crystal, system, functional, mean length of the stretching bonds [Å]
Q³ α-cristobalite SiO2(101) surface (4.9 SiOH nm⁻²), "band of the Si-O stretch of OH bonded to Si (mixed with the bend of OH bonded to Si; motion of the slab's own bonds; 9 modes per cell) at the reacting site before the step O-H* + Hf(OMe)4 → O-Hf(OMe)3* + MeOH, 1.6 nm² cell", rev-vdW-DF2, 1.645